Computed values

beta-Si3N4 [P63/m], B on Si's site, net spin 1 μB at charge 0 and 0 μB at charge -1 / DD-r2SCAN (remark: such values missed their lab check) / 0 K emission peak width (FWHM) for capture of a CBM electron by the 0 charge state: 0.71 eV